First-principles data

Formula & Space group & Theory & Average volume per atom [Å3/atom] \\
\hline
IrAl3 & P-3m1 & SG4 & 15.1 \\